DFT results

According to HSE06 on r2SCAN geometries, an O atom (bonded to 2 In and 2 Zn at 1.99 to 2.27 Å) in amorphous In-Ga-Zn oxide (In:Ga:Zn = 5:1:6) (defect-free, quenched sample 7) (remark: such values missed their lab check; a learned potential made the glass) has a ¹⁷O C_Q of -3.10 MHz.
According to DFT-PBEsol, the band of the antisymmetric N-C stretch of CH3 bonded to N (2 modes per cell) at the reacting site after the step N-H* + SiMe2(NMe2)2 → N-SiMe(NMe2)2* + CH4 on β-Si3N4(0001) with 6.0 NH2/nm² and 6.0 NH/nm² (1.5 nm² surface cell) (remark: not checked against measurements; the product may have lower forms; rough, from few k-points) has an IR intensity per cell summed over both in-plane directions of 130 km/mol.